bare CoSi2(111), ending in a Si-Co-Si trilayer, Si atom (bonded to 3 C and N) of intact adsorbed SiMe3(NMe2), coverage 0.91 per nm² / r2SCAN+rVV10 / distance from Si to its nearest bonded C neighbour 1.85 Å / longest Si–C bond length 1.88 Å / internuclear distance of the silicon-nitrogen bond 1.86 Å / height h above the top non-H atom of the adsorbate-free slab 3.4 Å
pristine α-Al2O3(0001), Si atom (bonded to 3 C and Cl) of intact adsorbed SiMe3Cl, θ = 0.73 nm⁻² / r2SCAN+rVV10 (remark: at best metastable, as a reacted form is lower) / distance from Si to its nearest bonded C neighbour 1.84 Å / longest Si–C bond length 1.86 Å / internuclear distance of the silicon-chlorine bond 2.17 Å / height h above the top non-H atom of the adsorbate-free slab 3.5 Å
clean monoclinic ZrO2(-111) surface, Si atom (bonded to 3 C and Cl) of intact adsorbed SiMe3Cl, θ = 0.75 nm⁻² / r2SCAN+rVV10 (remark: at best metastable, as a reacted form is lower) / distance from Si to its nearest bonded C neighbour 1.85 Å / longest Si–C bond length 1.86 Å / internuclear distance of the silicon-chlorine bond 2.13 Å / height h above the top non-H atom of the adsorbate-free slab 2.8 Å
dried amorphous SiO2 substrate with exposed, strained silicon sites and 1.4 × 10¹⁴ free OH groups per cm², Si atom (bonded to 3 C and N) of intact adsorbed SiMe3(NMe2), θ = 0.69 nm⁻² / r2SCAN+rVV10 (remark: one small patch, and a learned potential made the glass; the surface is metastable, as it has a lower form) / distance from Si to its nearest bonded C neighbour 1.85 Å / longest Si–C bond length 1.87 Å / internuclear distance of the silicon-nitrogen bond 1.87 Å / height h above the top non-H atom of the adsorbate-free slab 1.4 Å
Ru(0001), with a quarter layer of O in hcp hollows (2×2), Si atom (bonded to 3 C and Cl) of intact adsorbed SiMe3Cl, coverage 0.99 per nm² / r2SCAN+rVV10 (remark: at best metastable, as a reacted form is lower) / distance from Si to its nearest bonded C neighbour 1.85 Å / longest Si–C bond length 1.86 Å / internuclear distance of the silicon-chlorine bond 2.15 Å / height h above the top non-H atom of the adsorbate-free slab 2.9 Å